Computed values

Ga3Co4Cr [P4/mmm], at 8 GPa by TASK → calculated band gap 0.00 eV
Fe4PdCo2 [I4mm], ε_biax = +1.6% in the (110) plane, all other strains zero by MACE-MPA-0 (machine-learned potential) → energy relative to the unstrained cell 8.078 meV/atom, mean in-plane stress, positive in tension 6.304 GPa
CaPbHgO2Cl2 [Cm] by HLE17 → calculated band gap 3.41 eV
CH6BF4N3 [R3m], at 1 GPa by DFT-LDA → hole mass (harmonic mean over directions) 3.278 m_e